Computed values

* amorphous phase of InGaZnO₄ (270 K/ps quench), In atom (bonded to 5 O; to 6 O without the defect; 2.15 Å from the defect) at an O vacancy holding one H (charge +1; as H on metal; the missing O was bonded to 2 In and 2 Ga; nearest metals Ga at 1.9 Å, In at 2.2 Å, Ga at 2.6 Å, In at 2.8 Å and In at 3.5 Å): LAK on r2SCAN geometries (remark: such values missed their lab check, which had only other elements; a learned potential made the glass) quadrupole coupling constant C_Q of ¹¹⁵In 227 MHz
* monoclinic hafnium oxide, titanium interstitial defect, charge +1, spin 1/2, about Ci symmetry, nucleus: Hf with 7 O at 2.03 to 2.25 Å, 4.95 Å from the atom with the most spin, mean of 2 alike: DD-PBE0 on HSE06 geometries local spin population from Voronoi analysis 0.002 electrons
* AlN(0001), with NH2 on three in four of the top Al atoms and NH3 on the rest, reaction N-H* + HfI4 → N-HfI3* + HI, 1.00 nm² cell, gas at 10 Pa: transition-state theory on r2SCAN+rVV10 (remark: this method missed its lab check on sticking probabilities; the adsorbed by-product has given its proton to another atom; the polar slab has an unscreened field) log10 of the back-reaction rate constant in s⁻¹ at 250 °C 9.8
* rutile tin dioxide, aluminum substituting for tin, defect charge 0, electron spin 1/2, point symmetry close to C_2v: hybrid DFT (HSE06) total spin population on the Al atoms -0.01 electrons, total spin population on the O atoms 1.02 electrons, total spin population on the Sn atoms -0.02 electrons
* CH₃CCHC* dissociation to CH₂CCHC* + H* at the (10-15) surface of ruthenium: rev-vdW-DF2 (remark: not checked against measurements) ΔE of reaction with adsorbates at infinite separation -0.13 eV
* CH(ads) on Si-terminated WSi₂(112), tetragonal phase: optB88-vdW//rev-vdW-DF2 (remark: the same calculation in rev-vdW-DF2 missed its lab check; the surface itself rearranges) energy of formation from CH₄(g) and H₂(g) 0.75 eV
* aqueous-phase oxidation of Ge(SiH₃)(OH)₂-SiH₃ (a cluster representing SiGe) at the Ge-Si bond by the HO₂⁻ ion, 2 additional explicit water molecules, 1 M etchant, stepwise oxidation: r2SCAN-D4/SMD//B3LYP-D4 (remark: this method missed its lab check) Gibbs energy of the third intermediate relative to the separated reactants (with the bond broken and nothing in its place, 25 °C) -8.5 kJ/mol, Gibbs energy of the fourth transition state relative to the separated reactants (Ge-O forms and O-O breaks, 25 °C) 0.3 kJ/mol, ΔG(separated reactants → product complex) at 25 °C -458.6 kJ/mol
* amorphous SiO2 with 4.1 OH per nm², inhibitor layer of pyridine (bound by pyridine → pyridine*), 1.45 nm² cell: rev-vdW-DF2//r2SCAN+rVV10 (remark: r2SCAN+rVV10 missed its lab check on layers' densities and losses; one more molecule would fit; one patch of a glass that a learned potential made; the slab has a lower form; this layer may not form) number of molecules per unit area at saturation (until sites run out or further molecules gain over 0.5 eV less than the first) 2.1 molecules per nm²
* coherent epitaxial Cu film on Pd(110): r2SCAN+rVV10 ε = (a∥ − a0)/a0, with a0 from the film's own fcc (110) 9.3 %
* 3C-silicon carbide, beryllium substituting for carbon, neutral defect with 2 unpaired electrons, concentration 1 × 10²⁰ cm⁻³: r2SCAN + T-matrix and Boltzmann transport (remark: this method missed its lab check; leaves out scattering by the defect's spin or reorientation; may not be converged in the phonon mesh) phonon thermal conductivity kph at 300 K for a Casimir length of 20 nm 26.7 W/(m K), phonon thermal conductivity kph at 300 K for a Casimir length of 100 nm 51.6 W/(m K), phonon thermal conductivity kph at 300 K for a Casimir length of 1000 nm 77.9 W/(m K)
* AlMe2Cl adsorbed on bare bixbyite Y2O3(111), associative (non-dissociative) adsorption at 0.52 nm⁻²: ωB97M-V//r2SCAN+rVV10 (remark: not checked against measurements; partly dissociated, with a bond stretched by over 18%) binding energy relative to ½ (Me2AlCl)2 in the gas phase (negative = more stable than the free molecule) -3.06 eV
* gas-phase reaction Al(CH3CH(CH2)CH3)2(EtCp) → AlH(CH3CH(CH2)CH3)(EtCp) + CH3C(CH2)CH3: optB88-vdW//PBE0-D3(BJ) (remark: the same calculation in ωB97M-V missed its lab check on main-group barriers) ΔH‡(298 K), single step 108.5 kJ/mol